Calculations on a Gd substitutional on Zr in ferroelectric orthorhombic ZrO₂ (in the growth that favours it most, with chemical potentials relative to the elements of -7.95 eV for Gd and -8.99 eV for Zr) with r²SCAN with HSE06 band edges (remark: the guest's 4f shell is frozen; not checked against measurements) yield a formation energy with Fermi level at valence band top (charge +1) of 1.35 eV, a formation energy with Fermi level at valence band top (charge -1) of 2.69 eV and a formation energy with Fermi level in mid gap of -0.06 eV.

With r²SCAN+rVV10 with HSE06 band edges, we obtain for As on Te's site in 2H-MoTe2 (space group P63/mmc) (in the growth that favours it most, with chemical potentials relative to the elements of -0.19 eV for As and -0.2 eV for Te) (remark: not checked against measurements) a formation energy with Fermi level at valence band top (charge 0) of 1.04 eV, a formation energy with Fermi level at valence band top (charge -1) of 1.18 eV and a formation energy with Fermi level in mid gap of 0.58 eV.

Calculations on a Ge substitutional on Al in α-Al₂O₃ (space group R3̄c) (in the growth that favours it most, with chemical potentials relative to the elements of 0 eV for Ge and -4.1 eV for Al) with r²SCAN with HSE06 band edges (remark: an unsure finite-size correction; not checked against measurements) yield a formation energy with Fermi level at valence band top (charge -3) of 24.09 eV.

With r²SCAN with HSE06 band edges, we obtain for Zn in an interstitial position in zinc-blende GaP (in the growth that favours it most, with chemical potentials relative to the elements of 0 eV for Zn) (remark: a lower state may be missing; the defect may not keep this charge in a larger cell; not checked against measurements) a formation energy with Fermi level at valence band top (charge -1) of 5.89 eV.

With r²SCAN+rVV10 with HSE06 band edges, we obtain for interstitial Cu in zinc-blende GaSb (space group F-43m) (in the growth that favours it most, with chemical potentials relative to the elements of -0.02 eV for Cu) (remark: an unsure finite-size correction; a lower state may be missing; the guest may have taken a host atom's site; not checked against measurements) a formation energy with Fermi level at valence band top (charge -1) of 2.31 eV.

Calculations on an In substitutional on Nb in B-Nb₂O₅ (in the growth that favours it most, with chemical potentials relative to the elements of -3.31 eV for In and -7.36 eV for Nb) with r²SCAN with HSE06 band edges + a polaron self-interaction correction (remark: not checked against measurements) yield a formation energy with Fermi level at valence band top (charge -1) of 5.07 eV.

Calculations on an O substitutional on Se in sphalerite ZnSe (in the growth that favours it most, with chemical potentials relative to the elements of -1.58 eV for O and 0 eV for Se) with r²SCAN with HSE06 band edges (remark: not checked against measurements) yield a formation energy with Fermi level at valence band top (charge 0) of 1.11 eV, a formation energy with Fermi level at valence band top (charge -1) of 3.76 eV and a formation energy with Fermi level in mid gap of 1.11 eV.

With r²SCAN+rVV10 with HSE06 band edges, we obtain for interstitial Mg in wurtzite CdSe (space group P63mc) (in the growth that favours it most, with chemical potentials relative to the elements of -1.49 eV for Mg) (remark: a lower state may be missing; not checked against measurements) a formation energy with Fermi level at valence band top (charge +2) of -1.09 eV and a formation energy with Fermi level in mid gap of 0.49 eV.

With r²SCAN with HSE06 band edges, we obtain for a C substitutional on Sn in rutile SnO₂ (in the growth that favours it most, with chemical potentials relative to the elements of -1.89 eV for C and -3.41 eV for Sn) (remark: not checked against measurements) a formation energy with Fermi level at valence band top (charge +1) of 2.94 eV, a formation energy with Fermi level at valence band top (charge 0) of 4.25 eV and a formation energy with Fermi level in mid gap of 4.25 eV.

With r²SCAN with HSE06 band edges, we obtain for Pd on Zn's site in wurtzite ZnO (space group P63mc) (in the growth that favours it most, with chemical potentials relative to the elements of -0.08 eV for Pd and -2.18 eV for Zn) (remark: a lower state may be missing; not checked against measurements) a formation energy with Fermi level at valence band top (charge +2) of 0.90 eV.

Calculations on Cu on Y's site in cubic Y2O3 (space group Ia-3) (on the 8a site with 6 O neighbours at a mean 2.28 Å, in the growth that favours it most, with chemical potentials relative to the elements of -0.48 eV for Cu and -8.04 eV for Y) with r²SCAN with HSE06 band edges (remark: an unsure finite-size correction; not checked against measurements) yield a formation energy with Fermi level at valence band top (charge -4) of 19.77 eV.

Calculations on interstitial W in rhombohedral YOF (space group R-3m) (in the growth that favours it most, with chemical potentials relative to the elements of 0 eV for W) with r²SCAN with HSE06 band edges (remark: a lower state may be missing; not checked against measurements) yield a formation energy with Fermi level at valence band top (charge +2) of -1.21 eV, a formation energy with Fermi level at valence band top (charge +1) of 3.18 eV, a formation energy with Fermi level at valence band top (charge 0) of 8.64 eV and a formation energy with Fermi level in mid gap of 5.43 eV.

With HSE, we obtain for a Ru substitutional on Pb in macedonite (PbTiO₃) (with the pure elements as reservoirs) (remark: a hybrid suits this metal reservoir poorly; not checked against measurements) a formation energy with Fermi level at valence band top (charge -2) of 6.63 eV.

With r²SCAN with HSE06 band edges, we obtain for a C substitutional on Ta in Ta₃N₅ (space group Cmcm) (on the 8f site with 6 N neighbours at a mean 2.09 Å, with chemical potentials relative to the elements of 0 eV for C and -1.68 eV for Ta) (remark: not checked against measurements) a formation energy with Fermi level at valence band top (charge +3) of 2.59 eV, a formation energy with Fermi level at valence band top (charge +2) of 4.33 eV, a formation energy with Fermi level at valence band top (charge +1) of 5.07 eV, a formation energy with Fermi level at valence band top (charge -1) of 6.04 eV and a formation energy with Fermi level in mid gap of 4.90 eV.

With r²SCAN with HSE06 band edges, we obtain for a Mo substitutional on Ga in GaAl₇N₈ (space group Cm) (an ordered alloy, in the growth that favours it most, with chemical potentials relative to the elements of -0.16 eV for Mo and -0.27 eV for Ga) (remark: not checked against measurements) a formation energy with Fermi level at valence band top (charge +2) of -1.88 eV, a formation energy with Fermi level at valence band top (charge +1) of -0.14 eV, a formation energy with Fermi level at valence band top (charge 0) of 3.76 eV, a formation energy with Fermi level at valence band top (charge -1) of 8.08 eV, a formation energy with Fermi level at valence band top (charge -2) of 13.18 eV and a formation energy with Fermi level in mid gap of 2.47 eV.

With r²SCAN+rVV10 with HSE06 band edges, we obtain for a Ge substitutional on Sb in B3 AlSb (in the growth that favours it most, with chemical potentials relative to the elements of 0 eV for Ge and -0.48 eV for Sb) (remark: not checked against measurements) a formation energy with Fermi level at valence band top (charge -1) of 0.97 eV and a formation energy with Fermi level in mid gap of 0.09 eV.

Calculations on As in an interstitial position in 3C-SiC (space group F4̄3m) (in the growth that favours it most, with chemical potentials relative to the elements of 0 eV for As) with r²SCAN with HSE06 band edges (remark: a lower state may be missing; an unsure finite-size correction; the guest may have taken a host atom's site; not checked against measurements) yield a formation energy with Fermi level at valence band top (charge +5) of 4.03 eV.

Calculations on a Si substitutional on F in fluorite CaF₂ (with the pure elements as reservoirs) with HSE (remark: not checked against measurements) yield a formation energy with Fermi level at valence band top (charge -1) of 19.41 eV, a formation energy with Fermi level at valence band top (charge -2) of 27.25 eV and a formation energy with Fermi level at valence band top (charge -3) of 35.35 eV.

Calculations on a C substitutional on O in t-HfO₂ (in the growth that favours it most, with chemical potentials relative to the elements of 0 eV for C and -4.55 eV for O) with r²SCAN with HSE06 band edges (remark: not checked against measurements) yield a formation energy with Fermi level at valence band top (charge -1) of 7.32 eV and a formation energy with Fermi level at valence band top (charge -2) of 9.94 eV.

With r²SCAN with HSE06 band edges + a polaron self-interaction correction, we obtain for a Gd substitutional on In in InAl₇N₈ (space group Cm) (an ordered alloy, with chemical potentials relative to the elements of -3.45 eV for Gd and 0 eV for In) (remark: the guest's 4f shell is frozen; not checked against measurements) a formation energy with Fermi level at valence band top (charge +1) of 1.25 eV.

Calculations on Ga on In's site in wurtzite InN (space group P63mc) (with chemical potentials relative to the elements of -1.1 eV for Ga and 0 eV for In) with r²SCAN with HSE06 band edges (remark: an unsure finite-size correction; not checked against measurements) yield a formation energy with Fermi level at valence band top (charge 0) of 0.32 eV and a formation energy with Fermi level in mid gap of 0.32 eV.

Calculations on Ta on B's site in h-BN (space group P63/mmc) (with the pure elements as reservoirs) with HSE (remark: a hybrid suits this metal reservoir poorly; not checked against measurements) yield a formation energy with Fermi level at valence band top (charge -2) of 15.95 eV.

Calculations on Zn in an interstitial position in Al₇BN₈ (space group Cm) (an ordered alloy, with the pure elements as reservoirs) with HSE (remark: a lower state may be missing; the guest may have taken a host atom's site; not checked against measurements) yield a formation energy with Fermi level at valence band top (charge +1) of 1.20 eV.

Calculations on a Cr substitutional on Ga in ZnInGaO₄ (space group R3m) (in the growth that favours it most, with chemical potentials relative to the elements of -1.77 eV for Cr and -0.8 eV for Ga) with r²SCAN with HSE06 band edges (remark: not checked against measurements) yield a formation energy with Fermi level at valence band top (charge +2) of -1.62 eV, a formation energy with Fermi level at valence band top (charge +1) of -0.85 eV, a formation energy with Fermi level at valence band top (charge 0) of 1.11 eV and a formation energy with Fermi level in mid gap of 0.66 eV.